{"formula": "HfTa2TiO8", "sg": "Pm", "case": "at 8 GPa", "xc": "LDA", "magnetic moment [μB/atom]": 0.04}